m-ZrO$_{2}$, substitutional Be on the Zr site, charge -1, spin 1/2, about C1 symmetry, nucleus: O with 3 Zr at 2.12 to 2.27 Å and 1 O at 2.19 Å, with the most spin | r²SCAN on HSE06 geometries (remark: this charge is never the stable one; in a test radical the isotropic part was over 25% off the all-electron value) | isotropic ¹⁷O hyperfine coupling a -73.3 MHz | axial ¹⁷O hyperfine coupling b (A∥ = a + 2b) -95.9 MHz
rhombohedral LaAlO$_{3}$ (R$\bar{3}$c, No. 167), Al vacancy, N↑ − N↓ equivalent to 0 μB at q = -1 and 1 μB at q = -2 | DD-r²SCAN (remark: one charge is never the lowest (negative U); one vibration describes it poorly; from an extrapolated curve; such barriers missed their lab check, and real ones can be far lower) | classical capture barrier from the configuration-coordinate curves (electron capture at charge -1) 0.02 eV | classical capture barrier from the configuration-coordinate curves (hole capture at charge -2) 0.26 eV
Ga1 P1, substitutional O on the P site neighboring H in an interstitial position, charge +1, spin 1/2, about Cs symmetry, nucleus: Ga with 4 P at 2.36 Å, 3.74 Å from the atom with the most spin | PBEsol on HSE06 geometries (remark: this charge is never the stable one) | net spin on the atom (in its Voronoi cell) 0.019 electrons
hydroxylated α-cristobalite SiO$_{2}$(101) (single silanols, 4.9 OH/nm²), reaction O-H* + O-Zr(NMe2)3* → (O)2Zr(NMe2)2* + HNMe2 (later ligand exchange; following O-H* + Zr(NMe2)4 → O-Zr(NMe2)3* + HNMe2; the grafted Zr is bonded to one O and one OH of the surface), in-plane supercell area of 1.63 nm² | r²SCAN+rVV10 (remark: the starting surface has a lower form) | H-N distance at the transition state (a bond that the reaction forms) 1.38 Å | Zr-O distance at the transition state (a bond that the reaction forms) 3.56 Å | O-H distance at the transition state (a bond that the reaction breaks) 1.14 Å | Zr-N distance at the transition state (a bond that the reaction breaks) 2.20 Å | lower bound on the transition state's imaginary frequency 374 cm-1
Hf1 O4 Zr1 (Pc, No. 7), substitutional Sr on the Hf site neighboring substitutional W on the Hf site, polar orthorhombic phase, Hf and Zr in alternate (001) planes, charge -2, spin 1, about C1 symmetry, nucleus: O with 2 Zr at 2.08 to 2.35 Å, 1 W at 2.12 Å and 1 Hf at 2.21 Å, 2.12 Å from the atom with the most spin | HSE06 | principal ¹⁷O hyperfine value (smallest in size) 0.30 MHz | principal ¹⁷O hyperfine value (middle in size) -3.19 MHz | principal ¹⁷O hyperfine value (largest in size) 5.38 MHz | core-polarization part of the isotropic ¹⁷O hyperfine coupling 0.84 MHz
amorphous InGaZnO_x (In/Ga/Zn molar ratio 1/1/4), O atom (bonded to 1 In, 1 Ga and 1 Zn; 3.35 Å from the defect) at an O vacancy (charge 0; the missing O was bonded to 1 In, 1 Ga and 2 Zn; nearest metals Ga at 1.6 Å, Zn at 1.7 Å, In at 2.1 Å, Zn at 2.6 Å and Ga at 3.3 Å) | HSE06 on r²SCAN geometries (remark: such values missed their lab check; a learned potential made the glass) | quadrupole coupling C_Q of ¹⁷O 5.10 MHz
amorphous gallium zinc oxide with an atomic Ga:Zn ratio of 1:2, O atom (neighbours Ga at 1.91 Å (which has 4 O), Zn at 2.00 Å (4 O), Zn at 2.00 Å (4 O), Zn at 2.04 Å (4 O)), melt-quench model no. 5, without defects | r2SCAN (remark: not checked against measurements; a learned potential made the glass) | initial-state O 1s binding-energy shift (relative to its element's mean in the defect-free film) 0.45 eV
amorphous indium zinc oxide with an atomic In:Zn ratio of 5:1, In atom (bonded to 5 O; 3.99 Å from the defect) at interstitial H (charge -1; as H on metal; nearest metals In at 1.9 Å, In at 2.0 Å, In at 2.9 Å, Zn at 3.1 Å and Zn at 3.4 Å) | LAK on r²SCAN geometries (remark: such values missed their lab check, which had only other elements; a learned potential made the glass; usually not the lowest form at this charge; the sign means little, as η is near 1) | quadrupole coupling C_Q of ¹¹⁵In 142 MHz
process H$_{2}$O + Zr(OH)$_{3}$(OZrF$_{2}$(OH)) → ZrF$_{2}$(OH)$_{2}$ + Zr(OH)$_{4}$ in the aqueous phase, in pure water, 1 M undissociated molecules, continuum solvation only | LC-ωPBE-D3(BJ)/SMD//B3LYP-D4 (remark: checked against only a few measurements) | Gibbs energy of reaction at 25 °C 2.8 kJ/mol
Mo(C$_{6}$H$_{6}$)$_{2}$ adsorbed on Mo(321) with an H precoverage of 10.8 nm⁻², in-plane cell area 1.67 nm² | r²SCAN+rVV10//rev-vdW-DF2 (remark: the same calculation in rev-vdW-DF2 missed its lab check on clean surfaces; an adsorbate's ring lies on the surface, and has nearly left its metal) | adsorption energy (negative if bound) -3.73 eV | change in adsorption energy from the clean surface (positive if weaker) 2.13 eV
ZrSi2 (Cmcm), In migration by the interstitial mechanism, axes c < a < b | PBEsol on r²SCAN geometries (remark: not checked against measurements) | migration barrier (within the (010) plane) 1.82 eV | migration barrier (in all three dimensions) 2.19 eV | solution energy at the highest saddle (against bulk In) 5.61 eV
HfO2 (Pca21), W on Hf's site, charge -3, spin 1/2, about C1 symmetry, nucleus: W with 5 O at 2.03 to 2.32 Å and 1 Hf at 2.92 Å, part of the defect and with the most spin | DD-PBE0 on HSE06 geometries (remark: transition-metal guests' couplings missed their lab check; the electron may be partly the host's own; the orbital term is left out, and may be large; the isotropic part lacks core polarization) | axial ¹⁸³W hyperfine coupling b (A∥ = a + 2b) -24.4 MHz
a free-standing (101) film of 6 cation layers cut from tetragonal (P42/nmc) HfO2, indexed on a 3.6 × 3.6 × 5.2 Å cell, bare, doped with 2 In for Hf and 1 O vacancy per 45 Å² cell, dopants in the second cation layer | r²SCAN+rVV10 (remark: not checked against measurements; the doped film is only metastable) | mean change on doping in the bond vectors of cation layer 1 (counted from the face near the dopants) 0.51 Å | mean change on doping in the bond vectors of cation layer 2 (counted from the face near the dopants) 0.31 Å | mean change on doping in the bond vectors of cation layer 3 (counted from the face near the dopants) 0.11 Å | mean change on doping in the bond vectors of cation layer 4 (counted from the face near the dopants) 0.03 Å | mean change on doping in the bond vectors of cation layer 5 (counted from the face near the dopants) 0.01 Å | mean change on doping in the bond vectors of cation layer 6 (counted from the face near the dopants) 0.02 Å
Ir atom inserted into amorphous Zr$_{2}$Al$_{2}$O$_{7}$, q = 0, mean over supercells | HSE06 on r²SCAN geometries (remark: not checked against measurements; a learned potential made the glass) | barrier to migrate 10 Å from its lowest site 2.31 eV
aqueous oxidation of the Si-As bond of SiH2(OH)-AsH2 (a cluster model of arsenic-doped silicon) by H2O2 with HCl, microsolvated by 3 additional waters, 1 M etchant with its components preassociated, oxidation via a stepwise route | LC-ωPBE-D3(BJ)/SMD//B3LYP-D4 (remark: this method missed its lab check) | Gibbs energy of the reactant complex relative to the separated reactants (25 °C) 17.0 kJ/mol | Gibbs energy of the first intermediate relative to the separated reactants (adduct, 25 °C) 39.1 kJ/mol | Gibbs energy of the second transition state relative to the separated reactants (H transfer, 25 °C) 40.3 kJ/mol | Gibbs energy of the second intermediate relative to the separated reactants (adduct, 25 °C) 41.7 kJ/mol | Gibbs energy of the third transition state relative to the separated reactants (As-O forms, Si-As breaks, O-O breaks and H transfer, 25 °C) 101.9 kJ/mol | Gibbs energy of the product complex relative to the separated reactants (25 °C) -374.8 kJ/mol
additional Ni atom in F-doped silica glass (SiOF) with 7% F, charge state -1, E$_{F}$ at midgap, averaged over the lowest-energy site of each cell | r²SCAN+rVV10 on r²SCAN geometries (remark: not checked against measurements; the glass is a bond-switching model) | solution energy (against bulk Ni) 4.82 eV | solution energy (against a free Ni atom) -0.03 eV